[PET-OMat-S (machine-learned potential)] MgLuYAl (F-43m): bulk modulus K = 54 GPa
[DFT (LDA)] InAlN2 (Pmn21): theoretical max. energy gap near E_F = 1.188 eV, theoretical energy gap between occupied and unoccupied states = 1.188 eV [experiment: Al0.5In0.5N (alloy, wurtzite, P63mc): optical gap = 2.56 eV (film, sputtered on sapphire, degenerate n-type 10^20-10^21 cm-3, Burstein-Moss shifted)]